H-covered Ge(110) surface, apart from the reacting sites, reaction SnH3* + H* → SnH2* + H2(g) (elimination from an adsorbed fragment; the group's H leaves with the other site's H) at two bonded surface atoms (Ge-SnH3 and Ge-H), 1.36 nm² cell / transition-state theory on HSE06-D3(BJ)//r2SCAN+rVV10 (remark: not checked against measurements) / log10[k(300 °C)/s⁻¹] -0.1 / log10[k(400 °C)/s⁻¹] 1.8 / log10[k(500 °C)/s⁻¹] 3.3